Simulation summary

Within r²SCAN ΔSCF, an In atom (with a share of the trapped electrons; neighbours O at 2.12, 2.19, 2.20, 2.28 and 2.28 Å; nearest metal In at 2.96 Å; 2.07 Å from the defect) at an O vacancy holding one H (charge -1; as H on metal; the missing O was bonded to 3 In; nearest metals In at 1.6 Å, In at 2.1 Å, In at 2.2 Å, Ga at 2.9 Å and Ga at 3.5 Å) in amorphous InGaZnO4 (cooled at 3 K/ps) (remark: not checked against measurements; a learned potential made the glass; metals trap two of the electrons, and in HSE06 such forms are almost never as stable as charge +1; without the cell's charged background, about 0.2 eV higher per unit of positive charge) is found to have a ΔE_B(In 3d) with respect to the pristine-film In average of -0.55 eV.